Simulation summary

Zr4PbC3 in P63/mmc, no. 194
functional: DFT (r2SCAN)
computed VBM–CBM gap: 0.00 eV

Cu2NiSi(201) in Cmce, no. 64, spin-unpolarized
functional: DFT (r2SCAN)
specific surface energy: 1.48 J/m2